First-principles data

Calculations on PRuW (space group Pnma) with r²SCAN yield a 5d-projected local density of states at the Fermi level per eV per tungsten atom of 1.30, a 4d-projected local density of states at the Fermi level per eV per ruthenium atom of 0.55 and a 3p-projected local density of states at the Fermi level per eV per phosphorus atom of 0.098. With r2SCAN+U, we obtain for GeVF5 (space group C2/c) a Curie temperature of 8.1 K, a mean-field ordering temperature of 28 K, an asymptotic Curie temperature of 28 K, a spin-wave bandwidth of 14 meV, a spin wave stiffness D of 6.3 meV Å² and an A_ex of 0.05 pJ/m. Calculations on Li4AgPu3S8 (space group R-3m) with r²SCAN yield a magnetic moment at the Ag site of -0.05 μ_B and a magnetic moment at the Pu site of 4.28 μ_B. Calculations on Cl₈KTaTl₂ (space group P1̄) with r2SCAN+rVV10 yield a chlorine 3p occupation number per atom of 5.4 and a DOS-weighted average of E − E_VBM over occupied Cl 3p states of -2.61 eV. Calculations on As₂Pd₃ (space group Ibam) with r²SCAN yield a perceptual lightness L* of 81, a CIELAB a* of 0.00, a CIE b* of 3 and a C*_ab of 3. Calculations on Al₃Ca₃Ge₂Ir (space group P6̄2m) with r²SCAN yield an iridium 5d occupation number per atom of 8.3, an occupied Ir 5d band center relative to the Fermi level of -2.29 eV, an aluminum 3p occupation number per atom of 2.3, an occupied Al 3p band center relative to the Fermi level of -3.08 eV, a germanium 4s occupation number per atom of 1.5 and an occupied Ge 4s band center relative to the Fermi level of -8.13 eV. Calculations on FeO₁₁P₄ (space group P1̄) with HSE06 yield a theoretical E_g of 3.96 eV. With r²SCAN, we obtain for C₂InSnV₄ (space group P6̄m2) a ρλ along the worst axis of 32.9 ×10⁻¹⁶ Ω m². With r²SCAN, we obtain for Fe₄HfY (space group F4̄3m) a shortest Fe–Fe distance of 2.54 angstrom, a nearest-neighbour Hf–Fe distance of 2.98 angstrom and a nearest-neighbour Y–Fe distance of 2.98 angstrom. With r2SCAN+rVV10, we obtain for AsS₃Sc (space group Pnma) a bulk modulus of elasticity of 24.8 GPa. With r²SCAN, we obtain for In₃Np (space group Pm3̄m) a 450 nm reflectance of 61 %, a 550 nm reflectance of 67 %, a 633 nm reflectance of 68 % and a 650 nm reflectance of 68 %. Calculations on Ag₂In₂Mg (space group Pmmn) with r²SCAN yield an imaginary part of the dielectric constant due to interband transitions at 3 eV of 9.3 and an imaginary part of the dielectric constant due to interband transitions at 5 eV of 2.1.